DFT results

We ran PBE on PdPtFe2 (1 1 0) in Pmmm (film thickness 4.4 Å) and found that its mean nearest-neighbour distance is 2.539 Å, its distance between the top and bottom atomic planes of the slab is 2.341 Å and its minimum distance between any two atoms is 2.491 Å.
When the (001) surface of AlCu in Pmmn (20.7 Å film) is calculated with PBE, the mean nearest-neighbour distance is 2.556 Å, the distance between the top and bottom atomic planes of the slab is 19.30 Å and the minimum distance between any two atoms is 2.526 Å.